Simulation summary

Q: What does MACE-MPA-0 (machine-learned potential) give for Zn4Cd2S3Te3 in #8?
A: The atomic volume is 26.7 Å³/atom.